Q: What does DFT-PBEsol give for Ni3W in No. 194?
A: The D(E) averaged from about 0.2 eV below to about 0.2 eV above E_F is 0.966 states/eV per atom, the G_VRH is 104.8 GPa, the Hill Young's modulus E_H is 277.9 GPa, the elastic stiffness constant C11 is 431.5 GPa, the elastic stiffness constant C12 is 225.5 GPa and the elastic stiffness constant C13 is 151.9 GPa.

Task: estimate the DFT-r2SCAN result for Ba3Ge2Si2 in Immm.
Answer: D(E) averaged from about 0.2 eV below to about 0.2 eV above E_F 0.503 states/eV per atom

Q: What does DFT-PBEsol give for Ti2NiAl3 in R-3m (on the lattice of Hf2NiAl3)?
A: The D(E) averaged from about 0.2 eV below to about 0.2 eV above E_F is 1.125 states/eV per atom, the spin polarization near the Fermi level is 0.48 %, the G_VRH is 77.31 GPa, the Hill Young's modulus E_H is 181.3 GPa, the elastic stiffness constant C11 is 198.9 GPa and the elastic stiffness constant C12 is 35.75 GPa.

Task: estimate the DFT-r2SCAN result for Au2SrB2 in No. 70.
Answer: D(E) averaged from about 0.2 eV below to about 0.2 eV above E_F 0.359 states/eV per atom

Q: What does WC give for BiTiO3 in No. 221?
A: The D(E) averaged from about 0.2 eV below to about 0.2 eV above E_F is 0.462 states/eV per atom.

Q: What does DFT-r2SCAN give for Cu3RuNi in No. 44?
A: The D(E) averaged from about 0.2 eV below to about 0.2 eV above E_F is 0.858 states/eV per atom.

Task: estimate the SCAN result for SbNiF6 in R-3.
Answer: D(E) averaged from about 0.2 eV below to about 0.2 eV above E_F 0.185 states/eV per atom, spin polarization near the Fermi level -81.73 % and maximum site-projected spin moment 1.690 μ_B

Task: estimate the BEEF-vdW result for Ir2Mn in No. 12 (remark: not the ground state; doubtful).
Answer: D(E) averaged from about 0.2 eV below to about 0.2 eV above E_F 1.046 states/eV per atom

Q: What does HSE06+D3(BJ) give for TaZrSTe3 in No. 156?
A: The D(E) averaged from about 0.2 eV below to about 0.2 eV above E_F is 0.492 states/eV per atom.

Q: What does DFT-PBEsol give for Mo2TaB2 in No. 127 (under biaxial strain of +2.4% in the (001) plane, other dimensions fixed)?
A: The D(E) averaged from about 0.2 eV below to about 0.2 eV above E_F is 0.555 states/eV per atom, the E(ε) − E(0) is 28.94 meV/atom and the average of the two in-plane principal stresses (tension taken as positive) is 15.59 GPa.

Task: estimate the DFT-HSE06 result for Ga2CuPdCa in No. 119 (pressure: 2.5 GPa).
Answer: D(E) averaged from about 0.2 eV below to about 0.2 eV above E_F 0.363 states/eV per atom

Task: estimate the PBEsol+D3(BJ) result for Cu2AgBr4 in No. 111 (pressure: 1 GPa).
Answer: D(E) averaged from about 0.2 eV below to about 0.2 eV above E_F 0.933 states/eV per atom

Task: estimate the DFT-PBEsol result for MoCsSeO6 in No. 149.
Answer: D(E) averaged from about 0.2 eV below to about 0.2 eV above E_F 0.189 states/eV per atom

Task: estimate the MS1 result for Sn4Cu2Ag in No. 166.
Answer: D(E) averaged from about 0.2 eV below to about 0.2 eV above E_F 0.397 states/eV per atom

Q: What does DFT (LDA) give for Zn3Mn2Zr in No. 123 (remark: not the ground state)?
A: The D(E) averaged from about 0.2 eV below to about 0.2 eV above E_F is 0.648 states/eV per atom, the spin polarization near the Fermi level is 0.39 % and the maximum site-projected spin moment is 2.794 μ_B.

Task: estimate the r2SCAN+SOC result for ScTa2Ga4 in I4/mmm.
Answer: D(E) averaged from about 0.2 eV below to about 0.2 eV above E_F 0.349 states/eV per atom

Task: estimate the DFT (LDA) result for Fe3MnHf4 in No. 123.
Answer: D(E) averaged from about 0.2 eV below to about 0.2 eV above E_F 0.660 states/eV per atom and maximum site-projected spin moment 0.001 μ_B

Task: estimate the r2SCAN+rVV10 result for PtCo3 in No. 187.
Answer: D(E) averaged from about 0.2 eV below to about 0.2 eV above E_F 0.750 states/eV per atom, mean Fermi speed 3.768 10⁵ m/s, spin polarization near the Fermi level -60.83 % and maximum site-projected spin moment 1.949 μ_B

Q: What does rMS-RPBEl give for MoHfTi2C4 in No. 12?
A: The D(E) averaged from about 0.2 eV below to about 0.2 eV above E_F is 0.324 states/eV per atom.

Task: estimate the rMS-RPBEl result for Fe2TeSeS2 in No. 6.
Answer: D(E) averaged from about 0.2 eV below to about 0.2 eV above E_F 0.105 states/eV per atom

Task: estimate the MGGAC result for SnMn2 in No. 189 (without spin polarization).
Answer: D(E) averaged from about 0.2 eV below to about 0.2 eV above E_F 1.358 states/eV per atom

Q: What does DFT-HSE06 give for Pd3Cu2In2 in R-3m (-1% biaxial strain in the (0001) plane)?
A: The D(E) averaged from about 0.2 eV below to about 0.2 eV above E_F is 0.281 states/eV per atom, the E(ε) − E(0) is 2.689 meV/atom and the average of the two in-plane principal stresses (tension taken as positive) is -2.743 GPa.

Q: What does OFR2 give for ScLiAlSn in Pmmm?
A: The D(E) averaged from about 0.2 eV below to about 0.2 eV above E_F is 0.286 states/eV per atom and the mean Fermi speed is 6.690 10⁵ m/s.

Task: estimate the DFT (LDA) result for hexagonal close-packed tungsten.
Answer: D(E) averaged from about 0.2 eV below to about 0.2 eV above E_F 1.002 states/eV per atom, mean Fermi speed 5.443 10⁵ m/s and total energy with respect to the Pm-3n structure 411.4 meV/atom